hexagonal Ta4Pt3 (space group P6/mmm)
functional: DFT-HSE06
calculated band gap: 0.00 eV

InSb (space group Cmcm), at 4 GPa
functional: DFT-HSE06
calculated band gap: 0.00 eV
experimental value: InSb (zincblende, F-43m) at ambient pressure: band gap = 0.17 eV (300 K)

AgSbS2 (space group Pnma), +0.5% biaxial strain in the (010) plane
functional: DFT-HSE06
calculated band gap: 1.96 eV
experimental value: unstrained AgSbS2 (phase not stated): band gap = 1.72 eV

tetragonal Ga3PAs2 (space group I-4m2)
functional: DFT (LDA)
calculated band gap: 0.85 eV

cubic PbTi2GeO6 (space group Fm-3m), P = 8 GPa
functional: B3PW91
calculated band gap: 3.43 eV

rhombohedral WMo2Ni (space group R-3m), with the lattice vectors of NbMo2Ni
functional: vdW-DF-cx
calculated band gap: 0.00 eV

cubic TaPt3 (space group Pm-3m), (110) in-plane biaxial strain of +2%
functional: DFT-HSE06
calculated band gap: 0.00 eV

C12H10Cl2ZnN2O4 (space group P-1)
functional: PBEsol+D3
calculated band gap: 2.21 eV

tetragonal CoCuO4 (space group I4_1md), P = 4 GPa
functional: MS0
calculated band gap: 0.00 eV

rhombohedral Pt3PdTe8 (space group R-3m), with the lattice vectors of Pt3PdSe8
functional: DFT (LDA)
calculated band gap: 0.00 eV

monoclinic MgMnCl4 (space group P2/m)
functional: DFT-HSE06
calculated band gap: 4.91 eV

monoclinic Sc6Co3AsP2 (space group C2), P = 10 GPa
functional: DFT-HSE06
calculated band gap: 0.00 eV